[r2SCAN-D4//ωB97X-D3(BJ)] the gas-phase silylation MoO2(acac)2 + SiH2Cl2 → MoO2(SiHCl2)(acac) + Hacac, Hacac: acetylacetone (enol), acac: acetylacetonate (remark: not checked against measurements; a species has a lower, rearranged form): reaction enthalpy at 298 K = 97.4 kJ/mol
[harmonic transition-state theory on r2SCAN+rVV10//rev-vdW-DF2] Si2Cl6* → SiCl2SiCl3* + Cl* on the Ni/Si-terminated NiSi(010) surface (lattice parameters b < a < c) (remark: the same calculation in rev-vdW-DF2 missed its lab check on barriers; DFT didn't follow the whole path): log10 of the forward rate constant in s⁻¹ (200 °C) = 9.7, log10 of the forward rate constant in s⁻¹ (300 °C) = 10.2, log10 of the forward rate constant in s⁻¹ (400 °C) = 10.5, log10 of the backward rate constant in s⁻¹ (300 °C, per site at unit coverages) = -4.6, log10 of the reaction probability per collision from the gas (300 °C) = -1.7